DFT results

| compound | symmetry | system | theory | adsorption energy of F by BEEF-vdW [eV] |
|---|---|---|---|---|
| hexagonal Ni₁₂Zr₂P₇ | P-6, hexagonal | (12-31) surface, slab: large | BEEF-vdW, on RPBE's structures | -1.766 |